Computed values

Calculations on I loss from GaI$_3$⁺ to give GaI$_2$⁺ in the gas phase with ωB97M-V//ωB97X-D3(BJ) (remark: not checked against measurements) yield an energy of dissociation at 0 K of 0.75 eV.
Calculations on the gas-phase dissociation SiEtCl2⁺ → SiCl2⁺ + C2H5 with ωB97M-V//ωB97X-D3(BJ) (remark: not checked against measurements) yield an energy of dissociation at 0 K of 4.35 eV.
Calculations on the unimolecular decomposition SF$_4$Cl⁻ → Cl + SF$_4$⁻ in vacuum with ωB97M-V//ωB97X-D3(BJ) (remark: not checked against measurements) yield an energy of dissociation at 0 K of 3.05 eV.
With ωB97M-V//ωB97X-D3(BJ), we obtain for the gas-phase dissociation Mo(PhEt)(CO)3⁺ → Mo(PhEt)(CO)2 + CO⁺ (PhEt: ethylbenzene) (remark: not checked against measurements) an energy of dissociation at 0 K of 9.47 eV.
With ωB97M-V//ωB97X-D3(BJ), we obtain for the gas-phase dissociation Al(SiMe3)Cl2⁺ → Al(SiMe3)Cl⁺ (rearranged) + Cl (remark: not checked against measurements) an energy of dissociation at 0 K of 2.12 eV.
Calculations on the gas-phase dissociation AsH2(NEtMe)⁺ → AsH2⁺ + NEtMe with ωB97M-V//ωB97X-D3(BJ) (remark: not checked against measurements; the ion is at best metastable) yield an energy of dissociation at 0 K of 3.86 eV.
Calculations on the gas-phase dissociation GaBr3(py)⁻ → GaBr2(py) + Br⁻ (py: pyridine) with ωB97M-V//ωB97X-D3(BJ) (remark: not checked against measurements) yield an energy of dissociation at 0 K of 1.92 eV.
With ωB97M-V//ωB97X-D3(BJ), we obtain for the breakup of the free negative ion LaCl$_3$(C$_2$H$_4$)⁻ into LaCl$_2$(C$_2$H$_4$) and Cl⁻ fragments (remark: not checked against measurements) an energy of dissociation at 0 K of 3.00 eV.
Calculations on the gas-phase dissociation NbF3⁺ → NbF2⁺ + F with ωB97M-V//ωB97X-D3(BJ) (remark: not checked against measurements) yield an energy of dissociation at 0 K of 5.32 eV.
With ωB97M-V//ωB97X-D3(BJ), we obtain for gas-phase fragmentation of the BCl$_2$(OSiH$_3$)⁻ anion to BCl$_2$⁻ and neutral SiH$_3$O (remark: not checked against measurements; the ion is at best metastable) an energy of dissociation at 0 K of 4.94 eV.
With ωB97M-V//ωB97X-D3(BJ), we obtain for the breakup of the free negative ion MoF$_3$Cl$_3$⁻ into MoF$_3$Cl$_2$ and Cl⁻ fragments (remark: not checked against measurements) an energy of dissociation at 0 K of 2.77 eV.
Calculations on the breakup of the free negative ion MnO$_3$Cl⁻ into MnO$_3$ and Cl⁻ fragments with ωB97M-V//ωB97X-D3(BJ) (remark: not checked against measurements; unsure, as CCSD(T) disagrees; the double hybrid and the other functionals disagree) yield an energy of dissociation at 0 K of 2.64 eV.
Calculations on the gas-phase dissociation SnMe2(NH2)2⁻ → SnMe2(NH2) + NH2⁻ with ωB97M-V//ωB97X-D3(BJ) (remark: not checked against measurements; the ion is at best metastable) yield an energy of dissociation at 0 K of 2.16 eV.
Calculations on the gas-phase dissociation WF5(OtBu)⁺ → WF5⁺ + OtBu with ωB97M-V//ωB97X-D3(BJ) (remark: not checked against measurements; the ion is at best metastable) yield an energy of dissociation at 0 K of 2.72 eV.
With ωB97M-V//ωB97X-D3(BJ), we obtain for the CF$_3$ + FCO⁺ product channel in the gas-phase dissociation of CF$_3$COF⁺ (parent molecule: trifluoroacetyl fluoride) (remark: not checked against measurements) an energy of dissociation at 0 K of 1.02 eV.
Calculations on the gas-phase dissociation Y(OMe)3⁻ → Y(OMe)2 + OCH3⁻ with ωB97M-V//ωB97X-D3(BJ) (remark: not checked against measurements) yield an energy of dissociation at 0 K of 3.61 eV.
With ωB97M-V//ωB97X-D3(BJ), we obtain for the gas-phase dissociation ZnH(OSiMe3)⁻ → ZnH + OSiMe3⁻ (remark: not checked against measurements) an energy of dissociation at 0 K of 1.69 eV.
Calculations on the gas-phase dissociation MoCp(OH)⁺ → MoCp + OH⁺ with ωB97M-V//ωB97X-D3(BJ) (remark: not checked against measurements) yield an energy of dissociation at 0 K of 12.13 eV.
Calculations on the unimolecular decomposition ZrCl(NH$_2$)$_2$⁻ → Cl + Zr(NH$_2$)$_2$⁻ in vacuum with ωB97M-V//ωB97X-D3(BJ) (remark: not checked against measurements) yield an energy of dissociation at 0 K of 5.46 eV.
With ωB97M-V//ωB97X-D3(BJ), we obtain for the breakup of the free negative ion Si$_2$H$_5$Cl⁻ into SiH$_3$SiHCl and H⁻ fragments (parent molecule: chlorodisilane) (remark: not checked against measurements) an energy of dissociation at 0 K of 3.15 eV.
With ωB97M-V//ωB97X-D3(BJ), we obtain for the gas-phase dissociation InH2(OiPr)⁻ → InH(OiPr)⁻ + H (remark: not checked against measurements) an energy of dissociation at 0 K of 1.79 eV.
Calculations on the gas-phase dissociation AsOCl2⁻ → AsCl2 + O⁻ with ωB97M-V//ωB97X-D3(BJ) (remark: not checked against measurements) yield an energy of dissociation at 0 K of 5.97 eV.
With ωB97M-V//ωB97X-D3(BJ), we obtain for the gas-phase dissociation Ru(chd)⁺ → Ru + chd⁺ (chd: 1,3-cyclohexadiene) (remark: not checked against measurements; unsure, as CCSD(T) disagrees; an atom's spin-orbit lowering may be too small) an energy of dissociation at 0 K of 4.13 eV.
Calculations on the gas-phase dissociation hfac⁺ (rearranged) → CF3CCHC(O)CF3 + O⁺ (parent molecule: the neutral radical of the hexafluoroacetylacetonato ligand) with ωB97M-V//ωB97X-D3(BJ) (remark: not checked against measurements; the ion is at best metastable) yield an energy of dissociation at 0 K of 9.24 eV.
With ωB97M-V//ωB97X-D3(BJ), we obtain for the gas-phase dissociation ZrCp(NH2)⁺ → ZrCp + NH2⁺ (remark: not checked against measurements; a ground state's spin is unsure) an energy of dissociation at 0 K of 9.92 eV.
With ωB97M-V//ωB97X-D3(BJ), we obtain for the gas-phase dissociation B(OH2)⁺ → B⁺ + H2O (remark: not checked against measurements) an energy of dissociation at 0 K of 2.37 eV.
With ωB97M-V//ωB97X-D3(BJ), we obtain for the gas-phase dissociation CuCp(PF3)⁻ → CuCp + PF3⁻ (remark: not checked against measurements) an energy of dissociation at 0 K of 2.33 eV.
With ωB97M-V//ωB97X-D3(BJ), we obtain for the gas-phase dissociation GaMe(OSiH3)⁻ → GaMe + SiH3O⁻ (remark: not checked against measurements) an energy of dissociation at 0 K of 1.63 eV.
With ωB97M-V//ωB97X-D3(BJ), we obtain for the gas-phase dissociation CO⁺ → C + O⁺ (remark: not checked against measurements; unsure, as CCSD(T) disagrees) an energy of dissociation at 0 K of 10.70 eV.
Calculations on the gas-phase dissociation TiCl4(AsH3)⁺ → TiCl4 + AsH3⁺ with ωB97M-V//ωB97X-D3(BJ) (remark: not checked against measurements) yield an energy of dissociation at 0 K of 0.45 eV.
With ωB97M-V//ωB97X-D3(BJ), we obtain for loss of O⁺ from gas-phase ClCO⁺ leaving neutral CCl (remark: not checked against measurements; unsure, as CCSD(T) disagrees) an energy of dissociation at 0 K of 12.72 eV.
With ωB97M-V//ωB97X-D3(BJ), we obtain for the gas-phase dissociation iBu⁻ → CH3CH(CH)CH3⁻ + H (parent molecule: isobutyl radical) (remark: not checked against measurements) an energy of dissociation at 0 K of 4.04 eV.